DFT (r2SCAN) gives AsPdSc [P6̄2m, hexagonal] a formation energy from the elements of -1.2 eV per atom.
DFT (r2SCAN) predicts that CeGe₂Ir [Cmcm, orthorhombic] has a formation energy from the elements of -0.9 eV per atom.
r2SCAN+U+rVV10 predicts that orthorhombic sodium manganese dioxide has a formation energy from the elements of -2.1 eV per atom.
DFT-PBE gives cesium strontium chloride [Cmcm, orthorhombic] a formation energy from the elements of -2.3 eV per atom.
DFT (r2SCAN) predicts that SrGe2 [P4332] has a formation energy from the elements of -0.5 eV per atom.
DFT (r2SCAN) gives BaSr2IrO5 [Immm] a formation energy from the elements of -2.4 eV per atom.
DFT-PBE gives calcium carbonate [R32, rhombohedral] a formation energy from the elements of -2.3 eV per atom. In experiments on CaCO3 (trigonal, R-3c), the formation enthalpy is -1207 kJ/mol.
DFT-PBE predicts that TiWB4 [Immm] has a formation energy from the elements of -0.6 eV per atom.